Calculated properties

When RuPt2Al4 [No. 166] (uniaxially strained by -2% along [0001]) is calculated with r2SCAN (remark: without LO-TO splitting), the highest zone-center phonon frequency is 384 cm⁻¹. We ran optB88-vdW on Pb3Se2Te [No. 44] (lattice parameters set to Hg3Se2Te values) (remark: without LO-TO splitting) and found that its highest zone-center phonon frequency is 161 cm⁻¹.